Computed values

ScCuGe (P-62m, #189) by r2SCAN meta-GGA → E<sub>f</sub> -0.71 eV atom⁻¹
Au<sub>3</sub>Zn<sub>3</sub>Ga<sub>4</sub> (Im-3m, #229) by r2SCAN+rVV10 → E<sub>f</sub> -0.16 eV atom⁻¹
Si: the Si(001) surface with 2 P, 1 Si and 1 H added, structure ff542f by our DFT code (PBEsol) → relative energy (starting structure = 0) -2.02 eV
Ni<sub>2</sub>Pa<sub>3</sub>B<sub>2</sub>N<sub>3</sub> (I4/mmm, #139) by r2SCAN meta-GGA (remark: the magnetic order is undecided) → maximum magnetic moment on an individual atom 0.35 μ_B, saturation magnetisation μ_0M_s 0.06 T, abs(P(E<sub>F</sub>)) 29 %, energy by which FM order is favored over the best competing order 0.0 meV per magnetic atom
CdTe with 10^18.3 phosphorus dopant atoms per cubic centimetre, synthesized at 1000 °C with the anion share set to 0.2 by HSE (33% exact exchange) defect energies in mass action → log₁₀(p/cm⁻³) 18.03, supersaturation expressed as a chemical potential difference -0.329 eV
K2PdF4 (C2/m) by r2SCAN+rVV10 → density 3.72 g/cm3, energy relative to competing phases -27 meV atom⁻¹, cohesive energy 3.81 eV atom⁻¹
ThNi<sub>2</sub> (P6/mmm, #191) by DFT (PBE) → density 10.49 g/cm3, energy relative to competing phases 26 meV atom⁻¹, cohesive energy 5.70 eV atom⁻¹, electronic density of states at the Fermi level N(E<sub>F</sub>) 1.15 per eV per atom
Bi<sub>2</sub>Mg<sub>3</sub>Cl<sub>12</sub> (P312, #149), Li substituting for Mg (Li<sub>Mg</sub>) by the study of a defect (r2SCAN+rVV10, against HSE06's band edges, with one trapped carrier's self-interaction removed) → defect formation energy for a midgap Fermi level, minimized over the allowed atomic chemical potentials -0.06 eV
Li-O defect in Al<sub>20</sub>Ga<sub>16</sub>N<sub>36</sub> by VASP (HSE06 on PBE+U geometries) → trap level above the valence band edge 1.131 eV, log10 of the capture coefficient for holes -6.09 cm³/s, DLTS signal peak temperature T<sub>p</sub> 482 K, electron capture coefficient (radiative) 0.178 10⁻¹³ cm³/s
LuIrSi (Pnma), (001) surface by r2SCAN meta-GGA → work function φ 2.89 eV
Ta<sub>2</sub>MoSn (Fm-3m, #225) by r2SCAN+rVV10 → E<sub>f</sub> 0.17 eV atom⁻¹
cation-first Al<sub>3</sub>GaAsSb<sub>3</sub>/In<sub>2</sub>PAs interface with In<sub>2</sub>PAs under +0.3% strain by HSE06 with PBE spin-orbit shift and PBE potential alignment (remark: positive if it keeps its carrier in the second material) → valence band offset (VBO) -0.364 eV, CB offset 0.378 eV
Hf<sub>2</sub>Sn<sub>2</sub>N (P-3m1, #164) by r2SCAN meta-GGA → E<sub>f</sub> -0.75 eV atom⁻¹
Tb<sub>3</sub>CuSnS<sub>7</sub> (P6<sub>3</sub>, #173), (10-10) surface by r2SCAN meta-GGA → surface formation energy 0.59 J m⁻²
AlGaAs<sub>2</sub> with a thickness of 1.55 µm and a doping concentration of 1 × 10¹⁵ cm⁻³ by golden-rule ionisation rates on PBE orbitals with energies matched to HSE06 → electron-initiated impact ionisation threshold 3.28 eV
FeSi-type RhSn by r2SCAN meta-GGA → E<sub>f</sub> -0.46 eV atom⁻¹
Th2Si3Te (Ama2) by r2SCAN+rVV10 → E<sub>f</sub> -0.79 eV atom⁻¹
Sr<sub>3</sub>Sn<sub>4</sub>Se<sub>7</sub> (P1, #1) by r2SCAN+rVV10 → net magnetization 0.00 μB per atom
Sc3PbC (Pm-3m) by r2SCAN meta-GGA → E<sub>f</sub> -0.81 eV atom⁻¹
HfOS (P213), (211) surface by r2SCAN meta-GGA → surface formation energy 1.17 J m⁻²
brownmillerite barium indate by r2SCAN meta-GGA → net magnetization 0.00 μB per atom
GeSi with a thickness of 1.5 µm and a doping concentration of 1 × 10¹⁵ cm⁻³ by VASP (mBJ) (remark: an upper limit) → log10 tunneling leakage at breakdown -20 A/cm²
α-quartz GeO2 (P3121) by r2SCAN+rVV10 → E<sub>f</sub> -1.80 eV atom⁻¹; vs experiment: formation enthalpy -131.7 kcal/mol (quartz type)
GeMe3(NMe2), 200 °C by our DFT code (PBE-D3) → transition state energy E<sub>TS</sub> on the oxide surface 0.00 eV, reaction energy ΔE on oxide -0.55 eV, log10 of the selectivity toward oxide 7.96, log10 fractional coverage, slower-reacting surface -7.47
orthorhombic beryllium silicon nitride, (010) surface by r2SCAN+rVV10 → ionization potential (IP) 6.63 eV
NbC/2.8 nm HfO<sub>2</sub>/0.7 nm SiO<sub>2</sub> gate stack (cap plane: 1 Al, O-plane vacancies: 3, contact-plane vacancies: 4) by our DFT code (PBE) → V<sub>T</sub> 0.717 V, log10 gate leakage -11.7 A/cm², sheet carrier concentration in the channel 0.159 10¹²/cm², WF_eff 4.94 eV, ideal work of separation 8.35 J m⁻²
Pb<sub>3</sub>(BO<sub>3</sub>)<sub>2</sub> (C2/m, #12) by vdW-DF3-opt2 → E<sub>f</sub> -1.86 eV atom⁻¹
surface of H–Si(NH)–CH<sub>2</sub>–Si–OH dimers strained by +0.5% by Quantum ESPRESSO (PBE, equivalent core) → N 1s BE shift -1.03 eV, Si 2p core-level shift of the right atom 1.27 eV
Au<sub>2</sub>Pb (Pbcn, #60), (001) surface, a different cut by r2SCAN meta-GGA → surface formation energy 0.63 J m⁻²
Rb<sub>2</sub>BaHgF<sub>6</sub> (P2<sub>1</sub>/c, #14) by r2SCAN meta-GGA → atomic volume 20.5 A^3/atom
PbUSe<sub>3</sub> (Pnma, #62) by r2SCAN+rVV10 → E<sub>f</sub> -1.16 eV atom⁻¹
BAs:Be (20% BP, [Be] = 10^19.7 cm⁻³, growth temperature 900 °C, anion share 0.2) by our DFT code (r2SCAN) → log₁₀(p/cm⁻³) 19.70, acceptor level measured from the valence-band edge 0.0516 eV, log10 dopant solubility [cm^-3] 19.42, supersaturation expressed as a chemical potential difference 0.133 eV